Task: estimate the DFT (PBEsol) result for Re substituting for Zn in ZnSnSb2 (I-42d) (1 in 8).
Answer: substitution energy 2.94 eV

Q: What does HSE06 hybrid DFT give for a Ni substitutional on Fe (Ni_Fe) in Zr₅FeSb₃ (zirconium iron antimonide) (#193) (1/4 substitution) (remark: doubtful)?
A: The substitution energy is -0.83 eV.

Task: estimate the HSE06 hybrid DFT result for a Pt substitutional on Cu (Pt_Cu) (next to 2 Ag and 10 Cu) in NiAg₂Cu₅ intermetallic (#47) (1/20 substitution).
Answer: substitution energy -0.86 eV

Task: estimate the HSE06 hybrid DFT result for a Ni substitutional on Cu (Ni_Cu) in AgCuHgGeS₄ (#82) (1/4 substitution) (remark: doubtful: it includes the strain energy of another functional's geometry).
Answer: substitution energy 0.04 eV

Task: estimate the r2SCAN+rVV10 result for a Cu substitutional on Ag (Cu_Ag) in B11 TiAg (#129) (1/16 substitution).
Answer: substitution energy 0.22 eV

Task: estimate the PET-OMAD-S (machine-learned potential) result for Mg substituting for Zn (4-fold site) in LaZn3In (C2/m) (1 in 18).
Answer: substitution energy 0.12 eV

Task: estimate the r2SCAN+SOC result for a W substitutional on Mo (W_Mo) (next to 3 Mo, 1 Ti and 12 V) in TiV₈Mo₃ intermetallic (#156) (1/9 substitution).
Answer: substitution energy -0.10 eV

Task: estimate the PET-OMAD-S+D3(BJ) (machine-learned potential) result for a Se substitutional on S (Se_S) in GeS₂ (#137) (1/16 substitution).
Answer: substitution energy 0.43 eV